At the LDA level, MnRh2Sb (I4/mmm, no. 139) shows an enthalpy of formation of -0.21 eV/atom. According to rVV10, S7TeVW3 (P3m1, no. 156) has an enthalpy of formation of -0.77 eV/atom. According to r2SCAN+rVV10, BaCa3Ni6Cu2 (R3m) has an enthalpy of formation of -0.02 eV/atom. At the SCAN+rVV10 level, B4Fe2Mn (Immm, no. 71) (remark: doubtful: it includes the strain energy of another functional's geometry) shows an enthalpy of formation of -0.28 eV/atom. At the rVV10 level, TaWSn2S8 (P3m1) shows an enthalpy of formation of -0.54 eV/atom. According to PET-OMAD-S (machine-learned potential), Ca2IrRhZn4 (Amm2) has an enthalpy of formation of -0.36 eV/atom. At the MACE-MPA-0 (machine-learned potential) level, CuKSe3U (Cmcm, no. 63) shows an enthalpy of formation of -1.07 eV/atom. At the GGA-PBEsol level, Co4Hf5Nb (P4/mmm, no. 123) shows an enthalpy of formation of -0.29 eV/atom. At the r²SCAN level, tungsten digermanide (I4/mmm, no. 139) shows an enthalpy of formation of 0.12 eV/atom. At the rev-vdW-DF2 level, MnMoSe3Te (Pm, no. 6) shows an enthalpy of formation of -0.38 eV/atom. According to LDA, WIrCoCu (F-43m) (remark: doubtful: it includes the strain energy of another functional's geometry) has an enthalpy of formation of 0.06 eV/atom. According to LDA, coloradoite (mercury telluride) has an enthalpy of formation of -0.11 eV/atom. In the lab, it shows a formation enthalpy of -7.6 kcal/mol (298 K). At the MS2 level, CoIr5Ni2 (I4/mmm, no. 139) (remark: doubtful: it includes the strain energy of another functional's geometry) shows an enthalpy of formation of 0.09 eV/atom. At the rMS-RPBEl level, Rb2Ag2HfO4 (C222) shows an enthalpy of formation of -1.36 eV/atom. According to GGA-PBEsol, Cu15Pt (P-6m2, no. 187) has an enthalpy of formation of -0.02 eV/atom. At the GGA-PBEsol level, Ge3Y (Cmcm, no. 63) shows an enthalpy of formation of -0.54 eV/atom. At the GGA-PBEsol level, Co4Ni3Pt (P2/m) shows an enthalpy of formation of 0.01 eV/atom. At the N12 level, Fe2Mn2NiPdPt2 (C2/m, no. 12) (remark: doubtful: it includes the strain energy of another functional's geometry) shows an enthalpy of formation of -0.03 eV/atom. At the GGA-PBEsol level, BaSn3Zn (I4mm, no. 107) shows an enthalpy of formation of -0.42 eV/atom. According to MACE-MPA-0 (machine-learned potential), PdTa4 (Fmmm, no. 69) has an enthalpy of formation of -0.14 eV/atom. At the r2SCAN+rVV10 level, anatase-type tin dioxide shows an enthalpy of formation of -1.85 eV/atom. As measured, SnO2 (tetragonal, P42/mnm) has a formation enthalpy of -580.7 kJ/mol (298 K). According to LDA, CSb2Sc4 (I4/mmm, no. 139) has an enthalpy of formation of -0.95 eV/atom. At the AM05 level, CSi4Sn3 (Pmm2, no. 25) (remark: doubtful: it includes the strain energy of another functional's geometry) shows an enthalpy of formation of 0.37 eV/atom. At the WC level, CdLaPS (R-3m, no. 166) (remark: doubtful: it includes the strain energy of another functional's geometry) shows an enthalpy of formation of -1.19 eV/atom. According to PET-OMat-S (machine-learned potential), Al4B2N4AsP (Cm) has an enthalpy of formation of -0.78 eV/atom. According to GGA-PBEsol, Mn2Fe5Pd3 (P2/m) (remark: doubtful) has an enthalpy of formation of 0.06 eV/atom. At the PET-MAD-S 1.6 (machine-learned potential) level, CHfMoN (R3m, no. 160) shows an enthalpy of formation of -0.90 eV/atom. According to SevenNet-l3i5 (machine-learned potential), CoTa8 (I4/mmm, no. 139) has an enthalpy of formation of -0.02 eV/atom. At the GGA-PBEsol level, AsHfSc (P4/nmm, no. 129) shows an enthalpy of formation of -0.92 eV/atom. According to MACE-MPA-0 (machine-learned potential), ordered Sn2.5Ge0.5Pb2 (Cm, no. 8) has an enthalpy of formation of 0.17 eV/atom. According to PBEsol+D3(BJ), Ga2AlN3 (C2221) (remark: doubtful: it includes the strain energy of another functional's geometry) has an enthalpy of formation of -0.88 eV/atom. At the r2SCAN-L level, zinc tin antimonide (I-42d, no. 122) (remark: doubtful: it includes the strain energy of another functional's geometry) shows an enthalpy of formation of -0.11 eV/atom.